Task: estimate the r2SCAN result for LaSc₂Mg (space group P4mm, no. 99).
Answer: width of hyperbolic range 0.00 eV and mean interband ε2 from 800 to 2500 nm 44